Relaxed structures from a DFT study of a recoiling Sb atom in AlSb (F-43m); bonded to 4 Al, 144-atom cell at 0 K, 68° from pointing at a bonded neighbour, on a line that passes 2.3 Å from the Al atom 4.6 Å ahead

They can include metastable forms, forms that only their symmetry keeps from distorting, and reference structures, such as a clean host or a free molecule. Many lattices were held, and may come from another functional. Learned potentials proposed many of the starting structures, and made any amorphous part.

A supercell after a recoil (72 Al and 72 Sb atoms), relaxed in r2SCAN:
144
Lattice="12.3627 -9.272 -9.272 12.3627 -9.272 9.272 -12.3627 -9.272 9.272" pbc="T T T"
Sb 10.914 -10.73 -7.665
Al 12.472 -12.25 -6.113
Al 9.381 -9.174 -6.119
Sb 10.933 -13.813 -4.558
Sb 7.842 -10.722 -4.564
Sb 17.066 -13.8 -4.544
Sb 14.017 -10.759 -4.549
Al 12.477 -15.366 -3.007
Al 6.239 -15.312 -2.974
Al 18.634 -15.333 -3.02
Al 9.389 -12.26 -3.017
Al 6.284 -9.191 -3.016
Al 15.635 -12.187 -2.915
Sb 10.918 -16.907 -1.468
Sb 17.096 -16.897 -1.472
Sb 7.852 -13.809 -1.462
Sb 14.012 -13.816 -1.493
Sb 4.739 -10.733 -1.472
Sb 10.937 -10.728 -1.472
Sb 7.828 -7.648 -1.47
Sb 4.729 -4.555 -1.466
Sb 4.741 -16.899 -1.447
Al 6.275 -18.454 0.107
Al 12.474 -18.469 0.065
Al 0.104 -18.45 0.077
Al 18.635 -18.446 0.069
Al 3.174 -15.356 0.092
Al 9.372 -15.377 0.092
Al 15.534 -15.359 0.069
Al 0.092 -12.268 0.074
Al 6.279 -12.272 0.078
Al 12.473 -12.295 0.07
Al 3.193 -9.186 0.071
Al 9.383 -9.19 0.071
Al 0.114 -6.082 0.071
Al 6.291 -6.102 0.079
Al 3.201 -3.001 0.095
Sb 4.733 -20 1.643
Sb 10.927 -20.005 1.607
Sb 17.099 -19.998 1.62
Sb 1.643 -16.912 1.631
Sb 7.826 -16.908 1.635
Sb 14.002 -16.915 1.617
Sb 20.185 -16.91 1.619
Sb -1.449 -13.825 1.613
Sb 4.736 -13.816 1.617
Sb 10.916 -13.824 1.623
Sb 17.119 -13.84 1.605
Sb 1.644 -10.732 1.616
Sb 7.833 -10.73 1.616
Sb 13.98 -10.701 1.605
Sb -1.437 -7.641 1.611
Sb 4.732 -7.641 1.61
Sb 1.647 -4.549 1.628
Al 15.505 -12.315 3.072
Al -2.947 -6.039 3.109
Al 6.279 -21.549 3.197
Al 12.457 -21.55 3.168
Al 18.656 -21.523 3.163
Al 3.182 -18.454 3.198
Al 9.383 -18.466 3.161
Al 15.544 -18.459 3.164
Al 0.1 -15.362 3.174
Al 6.261 -15.367 3.174
Al 12.461 -15.371 3.163
Al 18.625 -15.381 3.162
Al -2.948 -12.291 3.215
Al 3.192 -12.273 3.164
Al 9.368 -12.28 3.166
Al 0.119 -9.173 3.163
Al 6.289 -9.177 3.156
Al 3.216 -6.082 3.169
Sb 10.908 -23.087 4.712
Sb 17.102 -23.054 4.717
Sb 7.83 -19.974 4.699
Sb 13.999 -20.004 4.713
Sb -1.441 -16.914 4.713
Sb 4.759 -16.924 4.715
Sb 10.916 -16.905 4.711
Sb 17.096 -16.925 4.716
Sb -4.53 -13.843 4.704
Sb 1.66 -13.825 4.711
Sb 7.824 -13.821 4.71
Sb 14.012 -13.817 4.716
Sb -1.406 -10.729 4.726
Sb 4.74 -10.725 4.699
Sb 10.902 -10.731 4.72
Sb 1.655 -7.63 4.705
Sb 7.816 -7.629 4.717
Sb -4.443 -7.541 4.799
Al 9.337 -21.546 6.242
Al 0.127 -18.458 6.247
Al 3.192 -15.401 6.247
Al 6.275 -12.277 6.248
Al 3.205 -9.175 6.248
Al 12.443 -24.628 6.265
Al 15.539 -21.533 6.27
Al 6.208 -18.546 6.313
Al 12.453 -18.453 6.255
Al -2.981 -15.378 6.263
Al 15.552 -15.374 6.253
Al 9.386 -15.346 6.261
Al -6.037 -12.319 6.284
Al 0.127 -12.292 6.271
Al 12.466 -12.262 6.252
Al -2.955 -9.238 6.298
Al 9.356 -9.182 6.256
Sb 7.821 -16.912 7.742
Sb 10.915 -26.193 7.802
Sb 7.83 -23.086 7.822
Sb 14.001 -23.091 7.804
Al 4.75 -19.982 7.761
Sb 10.906 -20.012 7.79
Sb 1.641 -16.902 7.822
Sb 14.005 -16.915 7.801
Sb -1.45 -13.815 7.803
Sb 4.726 -13.828 7.79
Sb 10.934 -13.805 7.804
Sb -4.551 -10.73 7.822
Sb 1.669 -10.73 7.796
Sb 7.809 -10.727 7.797
Sb 14.021 -10.736 7.808
Al 6.12 -21.506 9.199
Al 3.223 -18.616 9.193
Al 9.364 -24.643 9.335
Al 9.382 -18.403 9.298
Al 0.088 -15.373 9.34
Al 6.325 -15.358 9.3
Al 9.371 -12.26 9.329
Al -2.991 -12.285 9.358
Al 3.201 -12.279 9.35
Sb 7.913 -20.14 10.764
Sb 4.579 -16.819 10.764
Sb -1.454 -16.907 10.896
Sb -4.548 -13.817 10.899
Sb 1.639 -13.822 10.884
Sb 7.817 -13.806 10.877
Al 0.077 -18.468 12.437
Sb 6.278 -18.447 12.393
Al -3 -15.364 12.439
Al 3.166 -15.322 12.493
Sb 1.62 -16.906 13.985
Sb 4.636 -20.097 14.061
Al 3.16 -18.399 15.564

A supercell after a recoil (72 Al and 72 Sb atoms), relaxed in r2SCAN:
144
Lattice="12.3627 -9.272 -9.272 12.3627 -9.272 9.272 -12.3627 -9.272 9.272" pbc="T T T"
Sb 10.869 -10.73 -7.666
Al 12.454 -12.241 -6.133
Al 9.355 -9.175 -6.1
Sb 7.817 -10.737 -4.555
Sb 13.953 -10.718 -4.572
Sb 10.96 -13.759 -4.501
Sb 17.041 -13.797 -4.53
Al 12.46 -15.389 -2.987
Al 6.224 -15.333 -2.996
Al 18.614 -15.342 -3.019
Al 9.371 -12.239 -2.976
Al 15.481 -12.216 -2.958
Al 6.259 -9.195 -3.009
Sb 4.718 -16.931 -1.472
Sb 10.88 -16.922 -1.474
Sb 17.084 -16.915 -1.475
Sb 7.822 -13.824 -1.473
Sb 13.96 -13.835 -1.457
Sb 4.708 -10.761 -1.496
Sb 10.948 -10.72 -1.461
Sb 7.814 -7.652 -1.469
Sb 4.704 -4.58 -1.459
Al 0.062 -18.451 0.066
Al 6.264 -18.473 0.083
Al 12.431 -18.468 0.078
Al 18.632 -18.458 0.065
Al 3.167 -15.382 0.074
Al 9.357 -15.37 0.086
Al 15.536 -15.36 0.069
Al 0.086 -12.307 0.06
Al 6.259 -12.277 0.065
Al 12.521 -12.22 0.134
Al 3.179 -9.206 0.061
Al 9.385 -9.191 0.07
Al 0.127 -6.085 0.052
Al 6.269 -6.11 0.081
Al 3.173 -3.004 0.072
Sb 4.717 -20.014 1.627
Sb 10.895 -20.026 1.619
Sb 17.081 -20.008 1.606
Sb 1.619 -16.925 1.618
Sb 7.809 -16.922 1.619
Sb 13.984 -16.919 1.609
Sb 20.174 -16.917 1.616
Sb -1.482 -13.834 1.597
Sb 4.715 -13.82 1.6
Sb 10.911 -13.808 1.603
Sb 1.627 -10.749 1.596
Sb 7.815 -10.736 1.607
Sb 4.711 -7.651 1.61
Sb -1.411 -7.639 1.619
Sb 1.635 -4.55 1.627
Sb 17.064 -13.85 1.668
Al 12.446 -21.599 3.14
Al 6.252 -15.369 3.144
Al 15.388 -12.301 3.076
Al 6.275 -9.178 3.148
Al 6.251 -21.556 3.199
Al 18.587 -21.531 3.204
Al 3.171 -18.465 3.179
Al 9.322 -18.498 3.171
Al 15.531 -18.462 3.155
Al 0.06 -15.377 3.154
Al 12.423 -15.379 3.15
Al 18.615 -15.39 3.167
Al -2.961 -12.306 3.218
Al 3.167 -12.288 3.154
Al 9.366 -12.278 3.156
Al 0.126 -9.204 3.176
Al 3.194 -6.09 3.172
Al -2.906 -6.024 3.238
Sb 10.877 -23.106 4.698
Sb 17.052 -23.141 4.666
Sb 13.982 -20.03 4.676
Sb -1.454 -16.924 4.725
Sb 4.705 -16.869 4.686
Sb 10.881 -16.938 4.689
Sb 17.079 -16.935 4.716
Sb 13.957 -13.854 4.713
Sb -4.563 -13.839 4.713
Sb 1.604 -13.822 4.68
Sb 7.801 -13.823 4.691
Sb -1.419 -10.746 4.72
Sb 4.709 -10.718 4.679
Sb 10.924 -10.717 4.67
Sb 1.64 -7.638 4.714
Sb 7.806 -7.625 4.702
Sb 7.753 -19.968 4.758
Sb -4.573 -7.67 4.768
Al 12.451 -24.658 6.209
Al 9.299 -21.571 6.235
Al 15.517 -21.573 6.229
Al 12.453 -18.466 6.219
Al 3.036 -15.454 6.236
Al 15.525 -15.378 6.243
Al 9.401 -15.32 6.221
Al 6.264 -12.255 6.21
Al 12.447 -12.26 6.227
Al 9.372 -9.181 6.218
Al 6.1 -18.462 6.325
Al 0.155 -18.394 6.313
Al -3 -15.376 6.257
Al -6.103 -12.321 6.279
Al 0.089 -12.314 6.275
Al -2.972 -9.261 6.283
Al 3.177 -9.192 6.26
Al 4.76 -20.125 7.677
Sb 10.928 -20.059 7.737
Sb 7.821 -16.891 7.73
Sb 4.579 -13.744 7.666
Sb 10.893 -26.174 7.782
Sb 13.991 -23.123 7.781
Sb 7.75 -23.049 7.836
Sb 13.993 -16.941 7.786
Sb -1.438 -13.868 7.818
Sb 10.936 -13.819 7.789
Sb -4.562 -10.763 7.809
Sb 1.613 -10.73 7.8
Sb 7.806 -10.727 7.768
Sb 13.973 -10.733 7.81
Sb 1.848 -17.106 7.923
Al 0.179 -15.492 9.24
Al 6.085 -15.276 9.163
Al 9.32 -24.63 9.314
Al 6.092 -21.487 9.341
Al 9.425 -18.508 9.287
Al -2.994 -12.32 9.35
Al 9.385 -12.256 9.276
Al 3.13 -12.27 9.369
Sb 4.529 -17.203 10.607
Sb 1.847 -19.879 10.698
Sb 7.816 -20.08 10.91
Sb -1.409 -16.936 10.87
Sb 7.509 -16.885 10.942
Sb 1.626 -13.889 10.862
Sb -4.56 -13.831 10.909
Sb 7.789 -13.77 10.871
Al 0.177 -18.567 12.317
Al 3.229 -15.465 12.339
Al -2.981 -15.405 12.402
Al 6.067 -18.659 12.526
Sb 1.624 -16.938 13.914
Sb 4.562 -20.149 14.064
Al 3.124 -18.435 15.538
